Computed values

We ran r2SCAN on the (100) face of BaCaPb (Pnma) (8.8 Å film) (remark: doubtful: the cell's symmetry or starting geometry may have kept it from a lower structure) and found that its surface energy per unit area is 0.82 J m-2. When Al on the Ge site (Al_Ge) in Ti4Co7Ge6 (Im-3m) (1 in 12) is calculated with PBEsol+DMFT, the largest screened d-shell local moment in the paramagnetic phase is 0.155 μ_B and the max. instantaneous d moment is 1.611 μ_B.